Computed values

At the r²SCAN level, an O atom (bonded to 1 In, 1 Ga and 2 Zn; 3.23 Å from the defect) at an O vacancy holding one H (charge +1; as H on metal; the missing O was bonded to 2 In, 1 Ga and 1 Zn; nearest metals Ga at 1.8 Å, In at 2.2 Å, In at 2.6 Å, Zn at 3.6 Å and Zn at 3.7 Å) in low-density a-InGaZnO$_{4}$ (ρ = 5.53 g/cm³) (remark: not checked against measurements; a learned potential made the glass; includes a lasting rearrangement of the glass; without the cell's charged background, about 0.2 eV higher per unit of positive charge; with the core hole its sign may differ) shows an initial-state O 1s binding-energy shift (relative to its element's mean in the defect-free film) of 0.22 eV and an initial-state O 1s binding-energy shift (relative to the same atom without the defect) of 0.17 eV.